First-principles data

Compound & Space group & Functional & Result \\
\hline
InAlSnF₆ & #8 & r²SCAN+rVV10 shifted to the HSE06 gap & refractive index at 589 nm (at 19° from c) 1.81; refractive index at 589 nm (at 6° from b) 1.81; refractive index at 589 nm (at 18° from a) 1.87 \\
EuAg₄Sb₂ & #166 & DFT-r2SCAN & colour CIELAB (L*) 75; colour CIELAB (a*) 0.00; colour CIELAB (b*) 4; colour CIELAB (C*) 4 \\
LiAgBa2Br6 & P21/c & r²SCAN+rVV10 & distance to the next valence band 0.00 eV \\
C3H4FeO5 & Pc & r²SCAN+U+rVV10 & mean Bader basin volume (Fe) 9.9 Å³; mean Bader basin volume (H) 5.7 Å³; mean Bader basin volume (C) 6.2 Å³; mean Bader basin volume (O) 14.9 Å³ \\
CeFe₂Al₁₀ & #63 & DFT-r2SCAN & electrons per atom (filled shells, Ce 5d) 2.7; band centre from the Fermi level (filled shells, Ce 5d) -2.90 eV; electrons per atom (filled shells, Ce 4f) 1.1; band centre from the Fermi level (filled shells, Ce 4f) -0.62 eV; electrons per atom (filled shells, Fe 3d) 7.1; band centre from the Fermi level (filled shells, Fe 3d) -1.85 eV \\
Ca₂BiF & #14 & r²SCAN+rVV10 & volume 25.9 Å³ per atom \\
Rb₂NaVI₆ & #12 & r²SCAN+U+rVV10 & magnetisation 0.059 T \\
Na₃Cr₂NpSe₆ & #12 & DFT-HSE06 & calculated least direct gap 1.41 eV \\